First-principles data

With r2SCAN+rVV10//rev-vdW-DF2, we obtain for the reaction 11/2 [Al(N(CH3)2)3]2(g) + RuF5(g) → RuAl6(s) + 5 Al(N(CH3)2)2F(g) + 23/2 HN(CH3)2(g) + 23/2 CH3NCH2(g) (remark: this method missed its lab check, putting depositions too far uphill) a ΔE<sub>el</sub> for the reaction of 18.92 eV, a free energy change of the reaction at 200 °C, 1 bar of each gas of -0.58 eV, a free energy change of the reaction at 300 °C, 1 bar of each gas of -4.34 eV and a free energy change of the reaction at 400 °C, 1 bar of each gas of -8.06 eV.
Calculations on a H interstitial (H<sub>i</sub>) in AlMo<sub>3</sub> (Pm-3n) (minimum-energy configuration, H uptake from H<sub>2</sub> gas) with r2SCAN+rVV10 on rescaled r2SCAN geometries (remark: not checked against measurements) yield a heat of solution without zero-point correction of 0.45 eV and a dissolution energy with r2SCAN zero-point correction of 0.53 eV.
Calculations on the 180° domain wall on (10-10) in wurtzite Al0.583Mg0.278Ta0.139N (the zigzag inversion boundary IDB*, one random arrangement of 216 sites) with HSE06 on r2SCAN+rVV10 geometries (remark: not checked against measurements; the walls aren't all flat) yield a γ<sub>DW</sub> of 172 mJ/m² and a mean ΔE<sub>DW</sub>,mig (flat wall, single step) of 267 mJ/m².
With r2SCAN+rVV10, we obtain for Mo(CO)6 adsorbed on a full inhibitor layer of butanoic acid (bound by nPrCOOH + OH* → C4H7O2* + H2O; 3.4 per nm²) on amorphous SiO2 with 4.1 OH per nm² (1.45 nm² cell) (remark: not checked against measurements; one patch of a glass that a learned potential made; the slab has a lower form) a molecular adsorption energy (negative if bound) of -0.54 eV.
With HSE06 on r2SCAN geometries, we obtain for a Zn atom (bonded to 4 O at 1.98 to 2.05 Å) in a-In–Ga–Zn–O with cation ratio In:Ga:Zn = 1:1:4 (melt-quench model no. 4, without defects) (remark: such values missed their lab check; a learned potential made the glass) a ⁶⁷Zn quadrupolar coupling constant C_Q of 19.6 MHz.
Calculations on gaseous Ga(SiCl3)Cl2 (name: dichloro(trichlorosilyl)gallium) with ωB97M-V without VV10//ωB97X-D3(BJ) (remark: not checked against measurements) yield a mean static electronic polarizability ⟨α⟩ of 18.3 Å3.
With rev-vdW-DF2 on r2SCAN+rVV10 geometries, we obtain for single Mn atom on unsupported graphene with a six-carbon hole (one ring) functionalized with H, one per rim atom on all 6 rim atoms (remark: not checked against measurements; assumes that the spin changes freely) a permeation barrier across the sheet, referenced to the landing site of 1.10 eV.
With HSE06-D3//r2SCAN+rVV10, we obtain for AlMe3 adsorbed on GaN(10-10), with one OH on each top Ga and one H on each top N (adsorbed without dissociation, 1.01/nm²) (remark: not checked against measurements; counts from the monomer, though the vapour can be largely dimers) a binding energy to the surface (negative if bound) of -1.56 eV.
With r²SCAN, we obtain for an O atom (bonded to 1 In and 2 Ga; 3.19 Å from the defect) at an O vacancy holding one H (charge -1; as H on metal; the missing O was bonded to 1 Ga and 2 Zn; nearest metals Ga at 1.8 Å, Zn at 2.0 Å, Zn at 2.7 Å, Ga at 3.0 Å and Ga at 3.3 Å) in a-InGaZnO<sub>4</sub> obtained at a quenching rate of 3 K ps⁻¹ (remark: such values missed their lab check; a learned potential made the glass; metals trap two of the electrons, and in HSE06 such forms are almost never as stable as charge +1; includes a lasting rearrangement of the glass) an electric quadrupole coupling constant C_Q of the O-17 nucleus of 5.68 MHz and an EFG tensor asymmetry of 0.33.
With harmonic transition-state theory on RPBE//rev-vdW-DF2, we obtain for the reaction of adsorbed MoCl<sub>4</sub> with adsorbed Zn to give adsorbed MoCl<sub>3</sub> and adsorbed ZnCl on Mo(110) pre-covered with 14.3 Zn atoms per nm² (1.12 nm² surface supercell) (remark: may be too fast, as any rise to the separated fragments isn't counted) a log10 of the site-normalized forward rate constant in s⁻¹ at unit coverages, 200 °C of 7.0, a log10 of the site-normalized forward rate constant in s⁻¹ at unit coverages, 300 °C of 8.1 and a log10 of the site-normalized forward rate constant in s⁻¹ at unit coverages, 400 °C of 8.9.
With ωB97M-V//ωB97X-D3(BJ), we obtain for gaseous Ru(cod) (name: (1,5-cyclooctadiene)ruthenium) (remark: not checked against measurements; more diffuse functions might bind the anion more) an AEA of 0.03 eV and a VDE of the anion of 0.01 eV.
With r2SCAN+rVV10, we obtain for the reaction HfCp2Me2 → Hf(C5H5)2Me* + Me* (HfCp2Me2 = bis(cyclopentadienyl)dimethylhafnium) at a full inhibitor layer of pyridine (bound by pyridine → C5H4N* + ½ H2; 4.7 per nm²) on clean W(110) (1.48 nm² surface unit cell) (remark: not checked against measurements; a higher saddle may lie on the way; the reference layer relaxed to a lower form) a ΔE‡ relative to the separated reactants of 2.73 eV, an E<sub>a</sub> from the adsorbed state of 3.42 eV and a shift of the transition-state energy by the inhibitor, inhibited less uninhibited surface, each at its best site of 5.14 eV.